formation of [Cu(SiH2Cl)(acac)Cl] from [Cu(acac)] and SiH2Cl2 by gas-phase oxidative addition, acac: acetylacetonate; r²SCAN-D4//ωB97X-D3(BJ) (remark: the same calculation in ωB97M-V missed its lab check on transition metals' reaction enthalpies; a species has a lower, rearranged form; a species is a high-lying triplet, not what would really form); enthalpy change of the reaction at 298 K 63.1 kJ/mol